First-principles data

## TiFe4Zn (space group F-43m), +0.8% biaxial strain in the (110) plane
GGA-PBEsol results
remark: doubtful
magnetic moment per atom: 0.95 μ_B/atom

## trinickel silicide (Ni₃Si) (space group Fm-3m, no. 225), cell parameters taken from Mn₃Si
r²SCAN results
magnetic moment per atom: 0.00 μ_B/atom

## TiAu₂ (space group I4/mmm, no. 139), +2.4% shear deformation between [100] and [001]
r²SCAN results
magnetic moment per atom: 0.19 μ_B/atom

## Ti3Cu4 (space group I4/mmm), +1.5% uniaxial strain along [110], other dimensions held
SOGGA results
magnetic moment per atom: 0.05 μ_B/atom

## Mn3MoO6 (space group R-3)
HSEsol results
magnetic moment per atom: 1.50 μ_B/atom

## MnNi₆Sn (space group P4/mmm, no. 123)
r²SCAN results
magnetic moment per atom: 0.79 μ_B/atom

## Rb₃NiO₂ (space group P4₂/mnm, no. 136), ferromagnetic
HSE results
magnetic moment per atom: 0.17 μ_B/atom

## ZrMnGaC (space group P-6m2, no. 187)
GGA-PBEsol results
magnetic moment per atom: 0.32 μ_B/atom

## ScTi2AlO6 (space group R3)
HSE results
magnetic moment per atom: 0.20 μ_B/atom

## Sc₂MnNi₂ (space group Immm, no. 71)
DFT-LDA results
remark: not the ground state
magnetic moment per atom: 0.66 μ_B/atom

## MgIr₂CoC (space group P4/mmm, no. 123)
DFT-LDA results
magnetic moment per atom: 0.00 μ_B/atom

## La2Fe2O3S2 (space group I4/mmm), +2.4% uniaxial strain along [110]
v2-sregTM results
magnetic moment per atom: 0.86 μ_B/atom